Calculated properties

crystal & symmetry & system & functional & average displacement of first-nearest-neighbor atoms away from the defect site [angstrom] & max. displacement of host atoms [angstrom] \\
\hline
Hf2Sn2S7Se & Pm, No. 6 & neutral point defect Va_S (site 7 of 7), 24-atom cell & r2SCAN+D3(BJ) & 0.071 & 0.479 \\
intermetallic HfMnIr2 & Pmmm, No. 47 & neutral point defect Va_Hf, 32-atom cell & DFT (r2SCAN) & -0.072 & 0.124 \\